Computed values

With rev-vdW-DF2, we obtain for the reaction Ti(CH3CH(CH3)O)(CH3C(CH3)O)* → Ti(CH3CH(CH3)O)* + CH3C(CH3)O* on Si/Ti-terminated C54-TiSi2(131) (axes a < b < c) (remark: the saddle has no imaginary mode on a rigid slab; the barrier may be too low, as DFT didn't follow the whole path) a Ti–O distance in the transition state, breaking bond of 3.25 Å, a net charge on the adsorbate at the saddle point (Bader partitioning) of 0.29 e and a ΔE$_{ZPE}$‡ for the forward reaction of -0.02 eV.
Calculations on the reaction Ti(CH3CH(CH3)OH)(CH3CH(CH3)O)N* → Ti(CH3CH(CH3)O)N* + CH3CH(CH3)OH* on N/Ti-terminated TiN(100) with rev-vdW-DF2 yield a Ti–O distance in the transition state, breaking bond of 3.46 Å, a ν$_{imag}$ of the transition state (magnitude, slab frozen) of 38 cm^-1, a net charge on the adsorbate at the saddle point (Bader partitioning) of -0.71 e and a ΔE$_{ZPE}$‡ for the forward reaction of -0.01 eV.